[LC-ωPBE-D3(BJ)/SMD//B3LYP-D4] the aqueous cleavage of the Zr-O bond of Zr(OH)3-OZr(OH)3 (a cluster model of ZrO2) by HF2⁻, 3 further explicit waters, etchant at 1 mol/L, a path on which the metal first binds the new group (remark: this method missed its lab check; the change with temperature is unreliable; the metal has fewer neighbors than in many solids, so may react far more easily than its film; the metal may hold too few waters; ωB97M-V's barriers on metals are below measured ones; forms with a further bridge, which can be much lower, were left out): lg(k/s⁻¹) per bond from Eyring theory at 80 °C and c(etchant) = 1 mol/L = 5.4
[r²SCAN] amorphous InGaZnO4, Ga atom (bonded to 4 O and 1 H; to 4 O without the defect; 2.10 Å from the defect) at an O vacancy holding one H (charge -1; as H on metal; the missing O was bonded to 2 In and 1 Ga; nearest metals Ga at 2.1 Å, Ga at 2.3 Å, In at 2.6 Å, In at 2.8 Å and In at 3.5 Å) (remark: such values missed their lab check; a learned potential made the glass; it may ionize in a larger cell; metals trap two of the electrons, and in HSE06 such forms are almost never as stable as charge +1): ⁷¹Ga quadrupole coupling constant (C_Q) = 34.8 MHz, electric-field-gradient (EFG) asymmetry η = 0.29
[r²SCAN-D4//ωB97X-D3(BJ)] homogeneous gas-phase silylation step NbCl5 + SiH4 → Nb(SiH3)Cl4 + HCl (remark: not checked against measurements): ΔH‡(298 K) relative to separated reactants on the singlet surface = 114.6 kJ/mol
[GGA-PBEsol] the Σ9 (111)/(-1-15)[1-10] asymmetric tilt grain boundary in bcc Mo (remark: not checked against measurements): work of separation per unit area = 4.63 J m⁻²
[rev-vdW-DF2//r²SCAN+rVV10] clean (0001) surface of ruthenium, reaction MoO2Cl2 → MoO2Cl* + Cl* at a full inhibitor layer of 3-hexyne (bound by hexyne → C6H9* + ½ H2; 3.2 per nm²), less one molecule per cell,, 1.57 nm² periodic slab model (remark: not checked against measurements; the top may be a constrained point on the way into the layer): energy of the transition state with respect to the separated reactants = -0.30 eV
[optB88-vdW//rev-vdW-DF2] decomposition of molecularly adsorbed CO to surface-bound C and O on the rhodium (211) face with a pre-existing O adlayer of 7.5 atoms/nm², periodic surface cell of 1.07 square nanometres (remark: not checked against measurements; the layer rearranges into a higher form than its reference, and a lower one may exist): reaction energy at infinite separation of the adsorbed species = 1.58 eV
[transition-state theory on ωB97M-V//r²SCAN+rVV10] Si0.5Ge0.5(100)-(2×1), with one H on each dimer atom, reaction Si-H* + SiMe3(NMe2) → Si-NMe2* + SiHMe3 (SiMe3(NMe2) = (dimethylamino)trimethylsilane), 1.22 nm² cell, gas at 10 Pa (remark: r2SCAN+rVV10 missed its lab check on sticking probabilities; one random arrangement of the alloy; with estimated vibrations): log10 of the site-normalised net rate (s⁻¹) at 150 °C, parallel reactions not considered = -13.5, log10 of the site-normalised net rate (s⁻¹) at 250 °C, parallel reactions not considered = -11.3, log10 of the site-normalised net rate (s⁻¹) at 350 °C, parallel reactions not considered = -9.7, log10 of the site-normalised net rate (s⁻¹) at 450 °C, parallel reactions not considered = -8.6
[ωB97M(2)//PBE0-D3(BJ)] gas-phase reaction SiI3OCH(CH2N(CH3)2)(CH3) → SiI2OCH(CH2N(CH3)2)(CH3) + I: heat of reaction, ΔH, at 298 K = 256.3 kJ/mol
[r²SCAN-D4//ωB97X-D3(BJ)] gas-phase dissociative ionization e⁻ + HfEt(NMe2)2 → Hf(NMe2)2⁺ + C2H5 + 2 e⁻ (remark: not checked against measurements): thermochemical threshold Eth(0 K) = 8.35 eV
[r²SCAN] hcp Ru(0001) / P-3m1 Pt2Al3(11-20) junction, lowest layer listed first, 12 and 2 surface cells matched, strain within 2.1%, close-packed rows parallel (remark: this method missed its lab check; an idealized interface): Wa for Pt2Al3 over Ru = 3.51 J m⁻²
[CCSD(T)//ωB97X-D3(BJ)] gas-phase bond fission of RuI(CO)3 yielding Ru(CO)3 + I (remark: not checked against measurements): BDE(0 K) = 2.41 eV
[a collision-limit estimate on ωB97M(2)//PBE0-D3(BJ)] gas-phase reaction CuCp(CNMe) → CuCp + CNMe, CNMe: methyl isocyanide (remark: not checked against measurements): upper bound on log10(k∞/s⁻¹) at 200 °C = -9.9, upper bound on log10(k∞/s⁻¹) at 300 °C = -5.2, upper bound on log10(k∞/s⁻¹) at 400 °C = -1.9